ZnF* → Zn* + F* on Ru(0001) by r2SCAN+rVV10//rev-vdW-DF2 (remark: the same calculation in rev-vdW-DF2 missed its lab check) => activation barrier relative to the adsorbed reactant 0.39 eV
reaction C6H6* → cyclo[CCHCHCHCHCH]* + H* on Mo/N-terminated β-Mo2N(001) by r2SCAN+rVV10//rev-vdW-DF2 (remark: the same calculation in rev-vdW-DF2 missed its lab check) => activation barrier relative to the adsorbed reactant 1.28 eV, transition-state energy referenced to the vapor-phase reactant -1.58 eV
splitting of adsorbed cyclo[CH(SiCl2)CHCHCHCH] into adsorbed Cp and adsorbed SiCl2 on the Si-terminated (10-12) facet of NbSi2 by r2SCAN+rVV10//rev-vdW-DF2 (remark: the same calculation in rev-vdW-DF2 missed its lab check) => activation barrier relative to the adsorbed reactant 0.80 eV
the reaction Al(CH3CH(CH2)CH3)2(EtCp)* → Al(CH3CH(CH2)CH3)(EtCp)* + CH3CH(CH2)CH3* on Al/Ni-terminated NiAl(110) by RPBE//rev-vdW-DF2 (remark: the reactant is unbound in this method, so this means little) => activation barrier relative to the adsorbed reactant 0.24 eV
surface reaction CHCHCCHO_ads → CHCHCCO_ads + H_ads on single-crystal Cu(111) by r2SCAN+rVV10//rev-vdW-DF2 (remark: the same calculation in rev-vdW-DF2 missed its lab check) => activation barrier relative to the adsorbed reactant 1.04 eV
bond scission of adsorbed Al(C2H5)3I that gives Al(C2H5)2I* and C2H5* on the Al-terminated (110) surface of Al3Ta by rev-vdW-DF2 (remark: this method missed its lab check; the saddle is mainly another motion than the bond's breaking) => activation barrier relative to the adsorbed reactant 0.40 eV
SiF* → F* + Si* on Ni-terminated δ-Ni2Si(100) (b < a < c setting) by r2SCAN+rVV10//rev-vdW-DF2 (remark: the same calculation in rev-vdW-DF2 missed its lab check) => activation barrier relative to the adsorbed reactant 0.99 eV
the reaction SiBr3Cl* → SiBr3* + Cl* on Si-terminated TaSi2(10-12) by RPBE//rev-vdW-DF2 (remark: only an estimate, as no saddle converged; the reactant is unbound in this method, so this means little) => activation barrier relative to the adsorbed reactant 1.00 eV
Mo(PF3)4* → Mo(PF3)3* + PF3* on Si-terminated tetragonal MoSi2(112) by rev-vdW-DF2 (remark: this method missed its lab check; the surface itself rearranges) => activation barrier relative to the adsorbed reactant 0.35 eV
reaction AlH3(N(CH3)3)* → AlH3* + N(CH3)3* on Ir(111) precovered with 11.6 Al per nm², A = 1.03 nm² by rev-vdW-DF2 (remark: this method missed its lab check on clean surfaces' barriers; the surface itself rearranges; an adsorbed state may be short-lived; the barrier may be too high, as the path starts above the reactants' lowest state; the saddle has no imaginary mode on a rigid slab; the search may have missed a lower arrangement of the layer) => activation barrier relative to the adsorbed reactant 0.42 eV
HN(CH3)2(ads) → N(CH3)2(ads) + H(ads) on C54-TiSi2(131) (Si/Ti termination, a < b < c) by rev-vdW-DF2 (remark: this method missed its lab check) => activation barrier relative to the adsorbed reactant 0.91 eV, transition-state energy referenced to the vapor-phase reactant -0.78 eV
the reaction Al(CH3)Cl2* → Al(CH3)Cl* + Cl* on Al/Co-terminated CoAl(110) by optB88-vdW//rev-vdW-DF2 (remark: the same calculation in rev-vdW-DF2 missed its lab check; the saddle is mainly another motion than the bond's breaking) => activation barrier relative to the adsorbed reactant 0.02 eV, transition-state energy referenced to the vapor-phase reactant -1.75 eV